DFT results

At the PBEsol + harmonic transition-state theory on rescaled r2SCAN geometries and vibrations level, diffusion of interstitial H in hexagonal niobium silicide NbSi<sub>2</sub> in P6<sub>2</sub>22 (tunneling neglected, along the fastest direction [001]) (remark: not checked against measurements) shows a common logarithm of the diffusion constant in m² s⁻¹ at 100 °C of -12.8, a common logarithm of the diffusion constant in m² s⁻¹ at 400 °C of -9.7, a common logarithm of the diffusion constant in m² s⁻¹ at 800 °C of -8.2, a diffusion activation energy Q (from the slope of the Arrhenius plot at 400 °C) of 0.53 eV and a log10 of the diffusion pre-exponential factor D<sub>0</sub> (m²/s) at 400 °C of -5.7.
At the PBEsol + harmonic transition-state theory on rescaled r2SCAN geometries and vibrations level, O migration by the interstitial mechanism in TaB2 in P6/mmm (in the fastest direction, within the (001) plane) (remark: not checked against measurements; the real crystal is probably full of vacancies, unlike this ideal one; a lower path may have been missed; most of the impurity would be trapped at vacancies, so a measured diffusivity would be lower) shows a common logarithm of the diffusion constant in m² s⁻¹ at 100 °C of -17.9, a common logarithm of the diffusion constant in m² s⁻¹ at 400 °C of -13.0, a common logarithm of the diffusion constant in m² s⁻¹ at 800 °C of -10.7, a diffusion activation energy Q (from the slope of the Arrhenius plot at 400 °C) of 0.82 eV and a log10 of the diffusion pre-exponential factor D<sub>0</sub> (m²/s) at 400 °C of -6.9.